Calculated properties

H interstitial in amorphous In-Ti-O (In:Ti = 5:1) (site-averaged) was studied in HISS (remark: a learned potential made the glass; not checked against measurements), where its lowest single-hop barrier (charge +1, the proton moves to another O) equals 0.86 eV.
Within DD-PBE0, a single N₂ molecule in an interstitial position in low-density (5.53 g/cm³) amorphous InGaZnO₄ (averaged over sites neighbouring voids) (remark: a learned potential made the glass; not checked against measurements; a lower hop is often missed; one hop doesn't show how mobile it is) is found to have a lowest single-hop barrier (charge 0, N2 moves to another place) of 1.85 eV.
molecular O₂ trapped interstitially in an amorphous In/Ga/Zn oxide, In:Ga:Zn = 1:3:6 (averaged over sites neighbouring voids) was studied in r²SCAN (remark: a learned potential made the glass; not checked against measurements; only 4 of 8 sites gave a value; it may sooner change its charge at most sites; a lower hop is often missed; one hop doesn't show how mobile it is; the sites that gave a value needn't be typical), where its lowest single-hop barrier (charge 0, O2 moves to another place) equals 1.75 eV.